Calculated properties

Formula & Space group & Case & Theory & Remark & Result \\
\hline
Ag$_2$Au$_{10}$La & P-1 & Ni at the Au position (site 5 of 6), 1 in 20 & r2SCAN meta-GGA & doubtful: the cells may differ in a second way, such as a distortion that only some of them made, so their differences needn't come from the stated change & average distance from the impurity site to the 14 nearest atoms 3.117 Å \\
CuAu$_5$Mg$_4$ & P4/mmm & Mn at the Mg position (14-fold site), 25% Mn & r2SCAN meta-GGA & - & average distance from the impurity site to the 14 nearest atoms 2.945 Å; ΔV$_{atom}$/V$_{atom}$ -1.050 % \\